crystal; symmetry; theory; net magnetic moment [μB/atom]
NbFePt6; P4/mmm; DFT-r2SCAN; 0.00